ordered TlGaSe1.5Te0.5 in No. 156 was studied in r2SCAN+rVV10 (remark: doubtful: the gap is so narrow that the bands may be crossed or inverted), where its theoretical band gap Eg equals 0.07 eV.

ordered GaTe0.25Se0.25S0.5 in No. 156 was studied in SevenNet-0+D3(BJ) (machine-learned potential), where its elastic stiffness c44 equals 7.21 GPa.

Within LDA, WReS2Se2 in No. 187 is found to have a net magnetic moment μ of 0.00 μB per atom.

ordered Sn0.25Ge0.375Si0.375 in No. 8 (uniaxially strained by +0.5% along [100]) was studied in PBE, where its longest Ge bond length in the first coordination shell equals 2.673 angstrom and its average lateral strain equals -0.091 %.

Within PBE+U, LiNi2O2F in No. 129 is found to have a ΔHf of -1.86 eV atom⁻¹.

Within PET-OMat-S (machine-learned potential), L10 PtZn in No. 123 ((001)-plane biaxial strain: -1%) is found to have an elastic strain energy of 1.648 meV per atom and an average in-plane stress (σxx + σyy)/2 (tensile > 0) of -1.830 GPa.

Within PBEsol, iron aluminum hydride (Fe3AlH) in No. 221 is found to have a ΔHf of -0.21 eV atom⁻¹.

thulium cobalt antimonide (Tm5Co2Sb) in No. 140 was studied in PBE, where its volume per atom equals 23.3 Å^3/atom.

Within rev-vdW-DF2, ordered W0.25Mo0.75Te2 in No. 187 is found to have a conduction-band effective mass of 0.49 mₑ.

Within PBE, AlIn3O6 in R3 is found to have a volume per atom of 11.9 Å^3/atom.

Within PET-OMat-S (machine-learned potential), lead germanide (PbGe3) in No. 186 is found to have an elastic stiffness c44 of 22.29 GPa, a ν (Hill average) of 0.272, a longitudinal sound speed in the polycrystalline material of 3.496 km s⁻¹, a polycrystalline transverse sound velocity of 1.958 km s⁻¹ and a Debye temperature ΘD from the average sound velocity of 212.0 K.

Within GFN1-xTB (tight binding), dimolybdenum trisulfide in No. 11 ((100)-plane biaxial strain: -1.2%) (remark: doubtful: it relaxed to a cell whose proportions differ from the given one's by over 8%) is found to have a density of electronic states g(E) within roughly 0.2 eV on either side of the Fermi level of 0.252 states/eV per atom, an elastic strain energy of 2.117 meV per atom and an average in-plane stress (σxx + σyy)/2 (tensile > 0) of -1.438 GPa.